| Compound | System | Theory | Remark | Result |
|---|---|---|---|---|
| adsorbed CH3CHNCH3 on θ-CuAl2(101) with mixed Al/Cu termination | - | optB88-vdW//rev-vdW-DF2 | the same calculation in rev-vdW-DF2 missed its lab check | E_ads (negative if bound) -1.44 eV; energy of formation from CH4(g), NH3(g) and H2(g) 1.97 eV |
| CoCp2 adsorbed on GaN(0001), with NH2 on three in four of the top Ga atoms and NH3 on the rest | molecular adsorption, coverage 0.95 nm⁻² | HSE06-D3//r²SCAN+rVV10 | not checked against measurements; the slab has an unscreened polarization field | adsorption energy E_ads (negative = exothermic) -0.49 eV |
| Ru(C6H6)(tmm) adsorbed on Ru(0001) precovered with 10.1 H per nm² | 1.59 nm² cell, tmm: trimethylenemethane | RPBE//rev-vdW-DF2 | the same calculation in rev-vdW-DF2 missed its lab check on clean surfaces; the search may have missed a lower arrangement of the layer | E_ads (negative if bound) 0.50 eV; weakening of adsorption relative to the clean surface (positive if weaker) 0.31 eV |
| Sn(NMe2)4 adsorbed on bare Cu2O(111) | coverage 0.81 per nm², intact | ωB97M-V//r²SCAN+rVV10 | not checked against measurements | adsorption energy E_ads (negative = exothermic) -3.86 eV |
| CF3C(O)CCOH adsorbed on Rh(100) | - | r²SCAN+rVV10//rev-vdW-DF2 | the same calculation in rev-vdW-DF2 missed its lab check | E_ads (negative if bound) -5.16 eV; E_f (vs. H2O(g), CH4(g), HF(g), H2(g)) 5.96 eV |
| MoO2Cl2 on bare (11-20)-oriented 4H-SiC | molecular adsorption, coverage 0.93 nm⁻² | r²SCAN+rVV10 | this method missed its lab check; partly dissociated, with a bond stretched by over 18% | adsorption energy E_ads (negative = exothermic) -5.13 eV |
| Si2H6 adsorbed on the Si-terminated (011) surface of MnP-type RhSi (axes b < a < c) with 12.6 Si per nm² adsorbed beforehand | periodic surface cell of 1.58 square nanometres | RPBE//rev-vdW-DF2 | the same calculation in rev-vdW-DF2 missed its lab check on clean surfaces; the search may have missed a lower arrangement of the layer | E_ads (negative if bound) 0.23 eV |
| N2 on bare tetragonal rutile SnO2(110) | molecular adsorption, coverage 0.78 nm⁻² | RPBE-D3//r²SCAN+rVV10 | depends on the slab's thickness | adsorption energy E_ads (negative = exothermic) -0.24 eV |
| Co(CO)3(NO) adsorbed on the C2H5-precovered (3.3 nm⁻²), Al/Co-terminated CoAl(110) surface | periodic surface cell of 0.91 square nanometres | RPBE//rev-vdW-DF2 | the same calculation in rev-vdW-DF2 missed its lab check on clean surfaces | E_ads (negative if bound) -1.03 eV |
| C2H6/Ir(100) | - | r²SCAN+rVV10//rev-vdW-DF2 | the same calculation in rev-vdW-DF2 missed its lab check | E_ads (negative if bound) -0.40 eV; energy of formation from CH4(g) and H2(g) 0.41 eV |
| CH3 on Mo(321) with 7.2 preadsorbed Cl atoms per nm² | periodic surface cell of 1.11 square nanometres | optB88-vdW//rev-vdW-DF2 | the same calculation in rev-vdW-DF2 missed its lab check on clean surfaces | E_ads (negative if bound) -2.29 eV; weakening of adsorption relative to the clean surface (positive if weaker) 0.47 eV |
| CH3NH2 adsorbed on Al-terminated D023-ZrAl3(110) | - | rev-vdW-DF2 | this method missed its lab check | E_ads (negative if bound) -1.14 eV; energy of formation from CH4(g), NH3(g) and H2(g) -0.10 eV |
| CH4/α-cristobalite SiO2(101) with 4.9 Cl nm⁻² | molecular adsorption, coverage 0.61 nm⁻² | rev-vdW-DF2//r²SCAN+rVV10 | not checked against measurements | adsorption energy E_ads (negative = exothermic) -0.12 eV |
| MoBr4 adsorbed on Si-terminated Mo3Si(110) precovered with 17.7 Si per nm² | 1.35 nm² cell | rev-vdW-DF2 | this method missed its lab check on clean surfaces; the surface itself rearranges; the search may have missed a lower arrangement of the layer | E_ads (negative if bound) -2.83 eV |
| MoO2Cl2 on a GaAs(100)-(2×2) surface terminated by As-S heterodimers | molecular adsorption, coverage 0.78 nm⁻² | HSE06-D3//r²SCAN+rVV10 | not checked against measurements | adsorption energy E_ads (negative = exothermic) -1.06 eV |
| Ni(tmeda)Cl2 adsorbed on Ni/Si-terminated NiSi(111) precovered with 5.2 CH3 per nm² | 1.54 nm² cell, tmeda: tetramethylethylenediamine | RPBE//rev-vdW-DF2 | the same calculation in rev-vdW-DF2 missed its lab check on clean surfaces; may be bound too weakly, as this method favours another spin | E_ads (negative if bound) 0.67 eV |